Calculations on In on Hf's site next to Nb on Hf's site in monoclinic HfO2 (P21/c) (net spin 1 μB at charge -1 and 2 μB at charge -2, in a metastable form at charge -1) with DD-r2SCAN (remark: the pair isn't bound at some charges; such values missed their lab check) yield an E<sub>em</sub>^vert (e⁻ capture, initial q = -1) of 0.53 eV and a vertical excitation energy from the defect level to the CBM, initial charge state -2 of 2.42 eV.
Calculations on Si<sub>La</sub> in hexagonal La<sub>2</sub>O<sub>3</sub> (P-3m1, no. 164) (total spin moment of 1 μB in the 0 charge state and 0 μB in the -1 charge state, with a metastable structure in the -1 charge state) with r2SCAN (remark: one charge is never the lowest (negative U); depends on the cell's size; the host also self-traps holes; such energies were too low in their lab check) yield a vertical emission energy for radiative capture of a hole by the defect in charge state -1 of 3.49 eV.
With HISS, we obtain for Sb<sub>Hf</sub> in HfZrO<sub>4</sub> (Pc, no. 7) (total spin moment of 1 μB in the -2 charge state and 0 μB in the -3 charge state, with a metastable structure in the -3 charge state) (remark: one charge is never the lowest (negative U); the same atoms are lower as another defect; the host also self-traps holes; such values missed their lab check) a vertical emission energy for radiative capture of a hole by the defect in charge state -3 of 4.34 eV.
With HSE06, we obtain for the C<sub>i</sub>-Zn<sub>Si</sub> associate in diamond cubic Si (total spin moment of 0 μB in the 0 charge state and 1 μB in the -1 charge state, with a metastable structure in the -1 charge state) (remark: it has rearranged away from the named sites; the same atoms are lower as another defect; one charge would lose its carrier to a band; such energies were too low in their lab check) a vertical emission energy for radiative capture of a hole by the defect in charge state -1 of 1.11 eV.
With DD-r2SCAN, we obtain for Cr<sub>Ti</sub> in anatase (TiO<sub>2</sub>) (N↑ − N↓ equivalent to 2 μB at q = 0 and 3 μB at q = -1) (remark: such values missed their lab check) an E<sub>em</sub>^vert (e⁻ capture, initial q = 0) of 0.95 eV and a vertical excitation energy from the defect level to the CBM, initial charge state -1 of 3.15 eV.
Calculations on the V<sub>O</sub>-Al<sub>Ga</sub> associate in β-Ga<sub>2</sub>O<sub>3</sub> (Ga site with 6 O neighbours at a mean 2.00 Å and O site with 3 Ga neighbours at a mean 1.87 Å, magnetic moment 1 μ_B at q = +1 and 0 μ_B at q = 0, metastable configuration at q = +1) with DD-r2SCAN (remark: one charge is never the lowest (negative U); the pair isn't bound at some charges; such values missed their lab check) yield an E<sub>em</sub>^vert (e⁻ capture, initial q = +1) of 1.21 eV and a vertical excitation energy from the defect level to the CBM, initial charge state 0 of 4.10 eV.
With r2SCAN, we obtain for Fe<sub>Si</sub> in 3C-SiC (N↑ − N↓ equivalent to 3 μB at q = +1 and 4 μB at q = 0) (remark: a lower electronic state was found; such energies were too low in their lab check) an E<sub>em</sub>^vert (e⁻ capture, initial q = +1) of 0.91 eV, a vertical excitation energy from the defect level to the CBM, initial charge state 0 of 1.48 eV, a vertical emission energy for radiative capture of a hole by the defect in charge state 0 of 0.25 eV and a vertical excitation energy from the VBM to the defect level, initial charge state +1 of 0.81 eV.
With r2SCAN, we obtain for the C<sub>Si</sub>-C<sub>Si</sub> associate in beta-Si<sub>3</sub>N<sub>4</sub> (total spin moment of 1 μB in the +1 charge state and 0 μB in the 0 charge state, with a metastable structure in the 0 charge state) (remark: the pair isn't bound at some charges; such energies were too low in their lab check) an E<sub>em</sub>^vert (e⁻ capture, initial q = +1) of 3.21 eV and a vertical excitation energy from the VBM to the defect level, initial charge state +1 of 1.78 eV.